DFT results

## InSb (indium antimonide) (Immm)
PET-OMat-S (machine-learned potential) results
formation energy: 0.0 eV per atom
experiment: InSb (F-43m): formation enthalpy -30.5 kJ/mol (298.15 K)

## Nb1 Se1 Te1, ultrathin sheet
r²SCAN results
density of states within about 0.2 eV of the Fermi level: 0.676 states/eV per atom

## Br1 P1 Ru1 (P-6m2), at 1.5 GPa
rVV10 results
lattice constant a: 3.436 Å
lattice constant c: 12.03 Å
density: 5.720 g/cm³
mean distance to the nearest neighbour: 2.564 Å
shortest distance from Br to its first shell of neighbours: 2.725 Å
longest distance from Br to its first shell of neighbours: 2.725 Å

## BaZn4Si3 (P4/mmm)
PBEsol results
remark: doubtful: it includes the strain energy of another functional's geometry
formation energy: -0.2 eV per atom

## SbNbTe4 (Cmmm)
LDA results
density of states within about 0.2 eV of the Fermi level: 0.481 states/eV per atom

## nickel iron boride NiFe7B4 (Cmm2)
r²SCAN results
calculated band gap: 0.0 eV

## niobium vanadium oxide NbVO4 (I41md)
SevenNet-0 (machine-learned potential) results
remark: without LO-TO splitting
highest zone-center phonon: 721 cm⁻¹

## KAg2TaS4 (I-42m)
PBE+SOC results
calculated band gap: 1.2 eV

## C1 Ge2 Si2 Sn1 (P3m1), +1% biaxial strain parallel to (0001)
HSE06 results
calculated band gap: 0.0 eV

## rutile hafnium oxide, at 3 GPa
PBE results
calculated smallest direct gap: 3.938 eV
experiment: HfO2 (phase not stated) at ambient pressure: smallest direct gap 5.9 eV

## GeSiO4 (I41md), +2.25% uniaxial strain along [001]
WC results
hole mass (harmonic mean over directions): 1.228 m_e

## As1 O4 P1 (Pnma), -1% biaxial strain parallel to (100)
rev-vdW-DF2 results
electron effective mass: 1.16 electron masses

## titanium tantalum niobium silicide TiTa2NbSi8 (Pmm2)
PBE results
formation energy: -0.4 eV per atom

## Pb-Pd compound Pb2Pd (I4/mmm)
PET-OMat-S (machine-learned potential) results
remark: doubtful: it includes the strain energy of another functional's geometry
formation energy: -0.1 eV per atom

## HfS2 (hafnium disulfide), ultrathin sheet, +2% uniaxial strain along the shortest lattice vector
RPBE results
ionization energy: 6.4 eV

## Hf1 S2 Se2 Sn1 (P3m1), +2% biaxial strain parallel to (0001)
optB88-vdW results
volume: 26 Å³ per atom